Computed values

Compound	Space group	Method	Remark	Energy of mixing from Ag2HgGeS2Te2 and Ag2HgGeO2Te2 in the C2 structure [meV/atom]
Ag2HgGeSOTe2	P1	HSE12	doubtful: it includes the strain energy of another functional's geometry	44.84